* InGa2N3 (P3m1), biaxial ε_∥ = -2%, (0001) plane: PET-OMat-S (machine-learned potential) V/N 13 Å³ per atom
* ordered Mg0.5Zn0.5O (P-6m2): PBE+U V/N 11 Å³ per atom